According to r2SCAN, the (20-25) NbDy2LiO6 surface in R3, rhombohedral has a surface energy of 1.1 J/m2.

According to r2SCAN, Pt8Y8O27 in Cm, monoclinic has a magnetic moment of 0.0 μB/atom.